First-principles data

* elemental ruthenium (Fm$\bar{3}$m, #225), under uniaxial tension along [211], all other stress components relaxed: r2SCAN lowest normal-mode frequency of a small supercell at tensile strain ε = 5% (centre-of-mass translations omitted, negative for an unstable mode) 0.37 THz
* hydroxylated α-Al$_{2}$O$_{3}$(1$\bar{1}$02) surface with 4.1 terminal and 4.1 bridging OH groups per nm², C atom (bonded to H and 2 C) of intact adsorbed acetylacetone (enol), adsorbed at an areal density of 0.82/nm²: r²SCAN+rVV10 (remark: at best metastable, as a reacted form is lower) bonded C–H distance 1.08 Å, minimum C–C bond length 1.38 Å, largest bond length d(C–C) 1.41 Å, height h above the top non-H atom of the adsorbate-free slab 2.3 Å